Computed values

With PET-OMat-S+D3(BJ) (machine-learned potential), we obtain for the (100) surface of Ga3As2Sb [I-4m2] (4.2 Å film) a surface energy of 0.63 J/m².